DFT results

With PBE+U, we obtain for BaMn3Sn4O12 (space group #204) a largest spin moment on one atom of 4.630 μB. With PBEsol, we obtain for thallium tetrafluoroaluminate (space group #140) ((110) in-plane biaxial strain of +0.75%) a strain normal to the (110) plane of -0.174 %. Calculations on Ruddlesden-Popper Sr2SnO4 (space group I4/mmm) (+1.2% biaxial strain in the (100) plane) with PBEsol yield a hole mass (harmonic mean over directions) of 1.327 m_e, an energy relative to the unstrained cell of 3.327 meV/atom and a mean in-plane stress, positive in tension of 3.159 GPa. With PET-OMAD-S (machine-learned potential), we obtain for ZrTi3Si3Ge (space group #6) an energy of formation of -0.8 eV per atom. Calculations on Cd2ZnSeTe2 (space group Imm2) with PET-OMat-S (machine-learned potential) yield a shear modulus (Hill average) of 16.66 GPa, a Young's modulus (Hill average) of 43.90 GPa, a Poisson's ratio (Hill average) of 0.318, a longitudinal speed of sound in a polycrystal of 3.386 km/s, a transverse speed of sound in a polycrystal of 1.750 km/s and an elastic Debye temperature of 184.2 K. Calculations on MoGa4 (space group Immm) with PBEsol yield a volume of 17 Å³ per atom. Calculations on calcite-type indium(III) borate (space group #167) with LDA (remark: without LO-TO splitting) yield a top optical phonon of 1246 cm⁻¹. With PW91, we obtain for YPt2Sb2 (space group #139) a density of states within about 0.2 eV of the Fermi level of 0.356 states/eV per atom. With r2SCAN, we obtain for Au2Pb (space group #227) ((110) in-plane biaxial strain of +1.2%) a density of 15.18 g/cm³, a mean distance to the nearest neighbour of 2.992 Å, a shortest distance from Au to its first shell of neighbours of 2.806 Å, a longest distance from Au to its first shell of neighbours of 2.879 Å and a strain normal to the (110) plane of -1.385 %. With PBEsol, we obtain for W2MoN3 (space group #187) an elastic constant C33 of 730.2 GPa, an elastic constant C44 of 110.8 GPa, a Drude plasma energy (mean over directions) of 7.154 eV, a Drude plasma energy (in the basal plane) of 7.149 eV, a Drude plasma energy (along c) of 7.163 eV and a resistivity times mean free path, ρλ (mean over directions) of 6.095 10⁻¹⁶ Ω m². With PBEsol, we obtain for NbTaC2 (space group #123) a density of 11.28 g/cm³, a mean distance to the nearest neighbour of 2.216 Å, a lattice constant a of 3.146 Å, a lattice constant c of 4.431 Å and a mean distance from the Nb site to its 6 nearest neighbours of 2.222 Å. With PBE+D3, we obtain for Cd2SSe (space group #123) (remark: doubtful) a density of states within about 0.2 eV of the Fermi level of 0.099 states/eV per atom.